a single Ir adatom at a B-type step on Ir(111) with 50% Mg in the edge row, at every other site was studied in transition-state theory on RPBE with r2SCAN+rVV10's prefactor (remark: the same calculation in r2SCAN+rVV10 missed its lab check on barriers; the adatom is metastable, as it's lower once it enters or rearranges the surface; the added element's arrangement is assumed), where its per-path rate constant for hopping along the foot of the step at 25 °C equals 0.72 s⁻¹, its per-path rate constant for hopping along the foot of the step at 100 °C equals 230 s⁻¹, its per-path rate constant for hopping along the foot of the step at 250 °C equals 160000 s⁻¹ and its per-path rate constant for hopping along the foot of the step at 400 °C equals 6.2e+06 s⁻¹.
a single Rh adatom at a B step (with a triangular microfacet), with In in every second site of its edge, of Rh(111) was studied in transition-state theory on RPBE with PBEsol's prefactor (remark: the same calculation in r2SCAN+rVV10 missed its lab check on barriers; the adatom is metastable, as it's lower once it enters or rearranges the surface; the added element's arrangement is assumed), where its per-path rate constant for hopping along the foot of the step at 25 °C equals 62 s⁻¹, its per-path rate constant for hopping along the foot of the step at 100 °C equals 8200 s⁻¹, its per-path rate constant for hopping along the foot of the step at 250 °C equals 2.1e+06 s⁻¹ and its per-path rate constant for hopping along the foot of the step at 400 °C equals 4.7e+07 s⁻¹.
one Pt adatom at the triangular-microfaceted B step of the Cu(111) surface was studied in transition-state theory on RPBE with r2SCAN+rVV10's prefactor (remark: the same calculation in r2SCAN+rVV10 missed its lab check on barriers; the adatom is metastable, as it's lower once it enters or rearranges the surface), where its per-path rate constant for hopping along the foot of the step at 25 °C equals 13000 s⁻¹, its per-path rate constant for hopping along the foot of the step at 100 °C equals 570000 s⁻¹, its per-path rate constant for hopping along the foot of the step at 250 °C equals 4.1e+07 s⁻¹ and its per-path rate constant for hopping along the foot of the step at 400 °C equals 4.5e+08 s⁻¹.
Within transition-state theory on r2SCAN+rVV10, a single Au adatom at a close-packed step of Mo(110) (remark: this method missed its lab check on barriers; the slab's magnetism may be an artefact) is found to have a per-path rate constant for hopping along the foot of the step at 25 °C of 2.5e+07 s⁻¹, a per-path rate constant for hopping along the foot of the step at 100 °C of 2.2e+08 s⁻¹, a per-path rate constant for hopping along the foot of the step at 250 °C of 2.5e+09 s⁻¹ and a per-path rate constant for hopping along the foot of the step at 400 °C of 9.8e+09 s⁻¹.
a single Cu adatom at an A step (with a square microfacet) of Pt(111) was studied in transition-state theory on r2SCAN+rVV10 with PBEsol's prefactor (remark: this method missed its lab check on barriers; the slab's magnetism may be an artefact), where its per-path rate constant for hopping along the foot of the step at 25 °C equals 230 s⁻¹, its per-path rate constant for hopping along the foot of the step at 100 °C equals 29000 s⁻¹, its per-path rate constant for hopping along the foot of the step at 250 °C equals 7.1e+06 s⁻¹ and its per-path rate constant for hopping along the foot of the step at 400 °C equals 1.5e+08 s⁻¹.
Within transition-state theory on RPBE with PBEsol's prefactor, an isolated Ru adatom at the B-type step of Ru(0001), triangular microfacet, with every third step-edge site occupied by Co (remark: the same calculation in r2SCAN+rVV10 missed its lab check on barriers; functionals disagree on its spin; the added element's arrangement is assumed) is found to have a per-path rate constant for hopping along the foot of the step at 25 °C of 770 s⁻¹, a per-path rate constant for hopping along the foot of the step at 100 °C of 55000 s⁻¹, a per-path rate constant for hopping along the foot of the step at 250 °C of 7.2e+06 s⁻¹ and a per-path rate constant for hopping along the foot of the step at 400 °C of 1.1e+08 s⁻¹.
Within transition-state theory on r2SCAN+rVV10, one Cu adatom at the triangular-microfaceted B step of the Al(111) surface (remark: this method missed its lab check on barriers) is found to have a per-path rate constant for hopping along the foot of the step at 25 °C of 16000 s⁻¹, a per-path rate constant for hopping along the foot of the step at 100 °C of 730000 s⁻¹, a per-path rate constant for hopping along the foot of the step at 250 °C of 5.7e+07 s⁻¹ and a per-path rate constant for hopping along the foot of the step at 400 °C of 6.4e+08 s⁻¹.
a single Ru adatom at a close-packed step of Ta(110) was studied in transition-state theory on r2SCAN+rVV10 with PBEsol's prefactor (remark: this method missed its lab check on barriers; the slab's magnetism may be an artefact), where its per-path rate constant for hopping along the foot of the step at 25 °C equals 1100 s⁻¹, its per-path rate constant for hopping along the foot of the step at 100 °C equals 80000 s⁻¹, its per-path rate constant for hopping along the foot of the step at 250 °C equals 1e+07 s⁻¹ and its per-path rate constant for hopping along the foot of the step at 400 °C equals 1.5e+08 s⁻¹.
Within transition-state theory on r2SCAN+rVV10 with RPBE's prefactor, a single Ru adatom at an A step (with a square microfacet) of fcc Co(111) (remark: this method missed its lab check on barriers) is found to have a per-path rate constant for hopping along the foot of the step at 25 °C of 3.2e+08 s⁻¹, a per-path rate constant for hopping along the foot of the step at 100 °C of 2e+09 s⁻¹, a per-path rate constant for hopping along the foot of the step at 250 °C of 1.5e+10 s⁻¹ and a per-path rate constant for hopping along the foot of the step at 400 °C of 4.8e+10 s⁻¹.
Within transition-state theory on RPBE with r2SCAN+rVV10's prefactor, a single Mo adatom at a close-packed step of W(110) (remark: the same calculation in r2SCAN+rVV10 missed its lab check on barriers) is found to have a per-path rate constant for hopping along the foot of the step at 25 °C of 1.1 s⁻¹, a per-path rate constant for hopping along the foot of the step at 100 °C of 360 s⁻¹, a per-path rate constant for hopping along the foot of the step at 250 °C of 260000 s⁻¹ and a per-path rate constant for hopping along the foot of the step at 400 °C of 9.9e+06 s⁻¹.